Calculated properties

Crystal  Symmetry  Case  Method  Remark  Result
β-Si3N4  P63/m  interstitial O, charge +1, spin 1/2, about C1 symmetry, nucleus: N with 3 Si at 1.71 to 1.75 Å, 2.7 Å from the atom with the most spin  r2SCAN on HSE06 geometries  -  quadrupolar coupling constant C<sub>Q</sub> for nitrogen-14 -2.08 MHz; spin density integrated over the atom's Voronoi cell 0.043 electrons
alpha-gallium mononitride  -  native N interstitial (N<sub>i</sub>), charge 0, spin 1/2, about Cs symmetry, nucleus: N with 4 Ga at 1.92 to 1.97 Å, 3.77 Å from the atom with the most spin, mean of 2 alike  r2SCAN on HSE06 geometries  -  quadrupolar coupling constant C<sub>Q</sub> for nitrogen-14 -0.69 MHz; spin density integrated over the atom's Voronoi cell 0.026 electrons
wurtzite aluminium nitride  -  native Al interstitial (Al<sub>i</sub>), charge +2, spin 1/2, about C3v symmetry, nucleus: N with 4 Al at 1.88 to 1.90 Å, 4.72 Å from the atom with the most spin, mean of 3 alike  DFT-HSE06  this charge is never the stable one  quadrupolar coupling constant C<sub>Q</sub> for nitrogen-14 0.09 MHz; spin density integrated over the atom's Voronoi cell 0.004 electrons; net s-electron spin within the atom's projector augmented-wave sphere 0.001 electrons; l = 1 component of the spin population in the atom's PAW sphere 0.001 electrons